Computed values

| Compound | Space group | System | Theory | Remark | Energy relative to the Cmm2 order [meV/atom] |
|---|---|---|---|---|---|
| Cu3VSe2Te2 | I-4m2 | - | LDA | doubtful: it includes the strain energy of another functional's geometry | 4.473 |
| Ga2In2P3As | Cmm2 | P1 order | sX-LDA | doubtful: it includes the strain energy of another functional's geometry | 0.585 |
| In2Ga2PAs3 | Cmm2 | P1 order with 67% unlike pairs | r2SCAN | - | 0.000 |
| In$_{3}$AlP$_{2}$Sb$_{2}$ | Amm2, orthorhombic | - | HSE06 | doubtful: it includes the strain energy of another functional's geometry | 6.031 |